Calculated properties

ScRh₆Ga₅ [Cmmm], (010) surface, 6.4 Å film / PET-OMat-S (machine-learned potential) / surface formation energy: 1.28 J/m²
KAuCl₂ [P6₃/mmc], (11-20) surface, 5.0 Å film / r²SCAN / E_vac − E_VBM: 6.36 eV
ScCoCuSn [F-43m], neutral Co-site vacancy (V_Co), 32-atom cell / r²SCAN / electronic density of states near the Fermi level (within about 0.4 eV): 0.672 states/eV per atom
L12 TiIr₃ [Pm-3m], (311) surface, 6.9 Å film / LDA / electronic density of states near the Fermi level (within about 0.2 eV): 1.012 states/eV per atom